Calculated properties

Calculations on P21/c monoclinic HfO2 doped with Si on 12.5% of cation sites, dopants filling adjacent cation planes in turn, planes normal to b of the polar phase (stress-free, Hf28Si4O64 cell) with r²SCAN+rVV10 (remark: the monoclinic phase is strongly distorted) yield a mean Born effective charge of Si of 4.19 e, a mean Born effective charge of Hf of 5.09 e and a mean Born effective charge of O of -2.49 e.

Calculations on polar orthorhombic (space group No. 29) Hf0.5Zr0.5O2 with Si on 3.12% of cation sites and uncompensated V_O on 1.56% of the O sublattice (stress-free, one quasi-random Zr16Hf15SiO63 cell) with r²SCAN+rVV10 yield a mean Born effective charge of Si of 2.73 e, a mean Born effective charge of Hf of 5.27 e, a mean Born effective charge of Zr of 5.33 e and a mean Born effective charge of O of -2.65 e.